First-principles data

Within rev-vdW-DF2 on r2SCAN+rVV10 geometries, one Nb atom on free-standing monolayer h-BN with a four-atom hole (one N and its three neighbours) whose 6 rim atoms each carry one H (remark: the same calculation in r2SCAN+rVV10 missed its lab check; a lower state that displaces an atom of the sheet isn't counted) is found to have an E_bind at the most favourable binding site, free-atom reference, positive when bound of 1.05 eV and an energy of the lowest-energy site referenced to the adatom on the pristine sheet of -0.02 eV. Within HSE06, Zn on Sn's site in rutile SnO2 (space group P42/mnm) (in its lowest form at each charge) (remark: not checked against measurements) is found to have a defect relaxation volume in charge state -1 at EF = E_VBM of 3.1 Å³ and a ΔV_rel (q = -1, EF = EC) of -5.8 Å³. An ordered monolayer of the amine C18H39N (R-NH2 → RNH2*, R = octadecyl) on clean alpha-Al2O3 (0001) (surface density 3.41 molecules per nm², 2 in each cell) was studied in rev-vdW-DF2 (remark: not checked against measurements), where its SAM formation energy per molecule vs the unfunctionalized surface and gas-phase precursor (negative if exothermic) equals -3.19 eV and its reaction energy per unit area relative to the uncoated surface and gas-phase molecules (negative = favorable) equals -10.9 eV/nm². Within rev-vdW-DF2, Al(CH3CH(CH2)CH3)Br adsorbed on Al-terminated Al3Ti(110) is found to have a shortest Al-Ti distance (adsorbate Al, surface Ti) of 2.68 Å, a nearest-neighbor distance from adsorbate Al to surface Al of 2.83 Å, a shortest Br-Al distance (adsorbate Br, surface Al) of 2.57 Å, an Al–Br bond length in the adsorbate of 2.57 Å, an Al–C bond length in the adsorbate of 1.99 Å and a r_max(C–C), adsorbate-internal bonds of 1.54 Å. An O atom (bonded to 3 Ga; 2.75 Å from the defect) at an O vacancy (charge +2; the missing O was bonded to 3 Ga; nearest metals Ga at 2.2 Å, Ga at 2.4 Å, Ga at 2.7 Å, Ga at 3.4 Å and Ga at 3.5 Å) in amorphous Ga2O3 was studied in r2SCAN (remark: not checked against measurements; a learned potential made the glass; without the cell's charged background, about 0.2 eV higher per unit of positive charge; with the core hole its sign may differ), where its initial-state O 1s core-level shift (CLS) from the mean O binding energy in the defect-free film equals 0.24 eV and its initial-state oxygen 1s core-electron binding energy minus that of the same atom without the defect equals 0.35 eV. Within r2SCAN+rVV10, w-ZnS with a 180° domain wall on (21-30) (IDB* inversion domain boundary, kinks every 2½ unit cells, wall step by motion of these kinks, biaxial strain of +4% normal to the c axis) (remark: not checked against measurements) is found to have a domain wall energy of 136.6 mJ/m², a barrier to domain-wall propagation by one step, whole wall moving together of 69.0 mJ/m², a field needed to eliminate the energy barrier to moving the whole wall at 0 K of 18 MV/cm and a polarisation change across the domain wall of 116.5 μC/cm². Within r2SCAN with semicore states, an In atom (bonded to 5 O at 2.09 to 2.31 Å) in amorphous InGaZnO4 (cooled at 3 K/ps) (defect-free, quenched sample 5) (remark: such values missed their lab check, which had only other elements; a learned potential made the glass) is found to have a ¹¹⁵In C_Q of -154 MHz. Within r2SCAN-D4//ωB97X-D3(BJ), the gas-phase formation of IrClF5 and SiCl3F from IrF6 and SiCl4 via ligand exchange (remark: not checked against measurements; strong spin-orbit coupling is left out) is found to have a transition-state enthalpy at 298 K (relative to the separated reactants, quartet path, step 2 of 2) of 131.3 kJ/mol. Within scalar-relativistic CCSD(T), the isolated neutral B–Ne diatomic system (CM-frame energies, classical scattering off the repulsive wall of the lowest electronic state found) (remark: not checked against measurements; less sure, as one determinant describes the pair poorly) is found to have a MTCS at 1000 eV of 0.246 Å² and a MTCS at 3000 eV of 0.0793 Å². Within rev-vdW-DF2, CH3N(C)CH_ads on tungsten (110) (remark: this method missed its lab check) is found to have a reaction energy to form it from the gases CH4, NH3 and H2 of 2.30 eV. near-interface oxygen vacancy in a-HfO2/a-InGa3Zn2O8 (at a depth of 2.0 Å in amorphous HfO2 from interface 1, with 3 Hf and 1 Zn nearest neighbors) was studied in HSE06 (remark: one site in one model; one charge is only metastable; includes a wider rearrangement of the stack; a charge may be bound only by the small cell; a lower structure may be missing; this method missed its lab check), where its thermodynamic transition level ε(+2/+1) relative to the valence band maximum of amorphous InGa3Zn2O8 equals 5.24 eV, its (+2/+1) charge transition level below the CBM of amorphous InGa3Zn2O8 equals -2.38 eV, its thermodynamic transition level ε(+2/+1) relative to the valence band maximum of amorphous HfO2 equals 4.70 eV and its (+2/+1) charge transition level below the CBM of amorphous HfO2 equals 0.86 eV. Within ωB97M-V//ωB97X-D3(BJ), the gas-phase dissociative ionization e⁻ + CrCl2 → CrCl⁺ + Cl + 2 e⁻ (remark: not checked against measurements) is found to have a thermodynamic threshold (T = 0 K) of 12.01 eV. a single F atom on a freestanding h-BN monolayer with one B vacancy (atom at the site where it lands) was studied in rev-vdW-DF2 on r2SCAN+rVV10 geometries, where its size of the largest atomic moment that opposes the main one (in its PAW sphere) equals 0.53 μB and its size of the largest atomic moment (in its PAW sphere) equals 0.53 μB. Within HSE06, CaNi2Si (space group P63/mmc) (crystal structure from r2SCAN) is found to have a resistivity–mean free path product for transport along a, constant-λ approximation of 7.79 ×10⁻¹⁶ Ω m², a (ρ₀λ)_c, constant mean free path of 30.1 ×10⁻¹⁶ Ω m² and a ρλ product (constant mean free path, from the direction-averaged conductivity) of 10.3 ×10⁻¹⁶ Ω m². An unsupported 1.78-nm-thick nanosheet with (11-20) faces, made of MoP (molybdenum phosphide) (space group P-6m2) (thickness of 11 atomic planes) was studied in r2SCAN (remark: magnetic here, unlike the bulk, perhaps spuriously), where its relaxed interlayer distance between layers 1 and 2 from the top equals 1.573 Å, its relaxed interlayer distance between layers 2 and 3 from the top equals 1.610 Å and its relaxed interlayer distance between layers 3 and 4 from the top equals 1.619 Å. dual cation-doped m-Hf0.5Zr0.5O2 (P21/c) with Al on 3.12% and Ga on 3.12% of cation sites and charge-compensating vacancies on 1.56% of O sites (zero stress, one Hf15Zr15AlGaO63 special quasirandom structure (SQS)) was studied in r2SCAN (remark: not checked against measurements), where its smallest of the three pseudocubic lattice parameters equals 5.131 Å, its pseudocubic lattice parameter bpc, with apc ≤ bpc ≤ cpc equals 5.163 Å and its longest pseudocubic lattice constant equals 5.319 Å.